{"compound": "nitrogen substituting for oxygen in amorphous InGaZnO4 generated with a cooling rate of 3 K/ps", "system": "O site, original bond lengths 1.85 Å (Ga) and 2.03, 2.07, 2.09 Å (Zn), Fermi energy at the CBM, relative to ½N2 and ½O2", "method": "HSE06", "remark": "a learned potential made the glass; not checked against measurements, and a related check on crystals missed; one site in one model", "formation energy (charge +1) [eV]": 5.32, "formation energy (charge -1) [eV]": 3.60}
{"compound": "a-SiO2 surface covered with fluorine at 4.1 atoms/nm²", "system": "reaction MoCl5 → MoCl4* + Cl*, 1.45 nm² supercell", "method": "rev-vdW-DF2//r2SCAN+rVV10", "remark": "not checked against measurements; one patch of a glass that a learned potential made; the slab has a lower form", "reaction energy (from the separated reactants to the adsorbed products) [eV]": -0.80}
{"compound": "diamond cubic silicon", "system": "Mn_{i} defect, charge +1, spin 2, about C3v symmetry, nucleus: Si with 4 Si at 2.36 to 2.41 Å and 1 Mn at 2.73 Å, 2.73 Å from the atom with the most spin, mean of 3 alike", "method": "DD-PBE0 on HSE06 geometries", "net spin on the atom (in its Voronoi cell) [electrons]": 0.035}
{"compound": "α-alumina", "space_group": "R-3c, rhombohedral", "system": "Ru_{Al} defect, net spin moment: 1 μB for charge 0, 0 μB for charge -1", "method": "HISS", "remark": "this method missed its lab check", "transition level above valence band (0/-1) [eV]": 4.93, "transition level below conduction band (0/-1) [eV]": 4.52}